Calculated properties

TM gives OsIn3 (P42/mnm, tetragonal) (remark: doubtful: it includes the strain energy of another functional's geometry) an enthalpy of formation of 0.04 eV atom⁻¹.
PBEsol predicts that Ti4NbVSi4 (P4/m, tetragonal) has an enthalpy of formation of -0.79 eV atom⁻¹.
LDA gives Sc3NiAl3Si2 (P-62m, hexagonal) (remark: doubtful: it includes the strain energy of another functional's geometry) an enthalpy of formation of -0.79 eV atom⁻¹.
PET-OMAD-S (machine-learned potential) gives CaZnAs (C2/m, monoclinic) an enthalpy of formation of -0.76 eV atom⁻¹.